crystal, symmetry, case, theory, result
Hf6GeAs2, "P-62m, hexagonal", -, DFT (PBEsol), electronic density of states near the Fermi level (within about 0.2 eV) 0.371 states/eV per atom; Voigt–Reuss–Hill shear modulus 76.12 GPa; Hill-averaged Young's modulus 194.7 GPa; second-order elastic constant C11 249.7 GPa; second-order elastic constant C12 103.0 GPa; second-order elastic constant C13 99.03 GPa
Hf2TiRh3 (1 1 0), "P4/mmm, tetragonal", thickness t = 8.7 Å, HSE06 hybrid DFT, electronic density of states near the Fermi level (within about 0.2 eV) 0.438 states/eV per atom